DFT results

- bilayer of α-In2Se3-type Al2Te3 (fourfold side down) in AbBcA CbBaC stacking, sites lettered from the bottom, anions in capitals: LDA (remark: not checked against measurements; rough, as the gap is nearly or fully closed) energy relative to AbBcA BaAcB stacking 0.24 meV per unit cell, interlayer spacing between the facing atomic planes 3.295 Å, electrostatic potential step (vacuum above minus below) -2048.1 mV, interlayer shear mode of rigid layers 13.0 cm-1, interlayer breathing mode of rigid layers 21.6 cm-1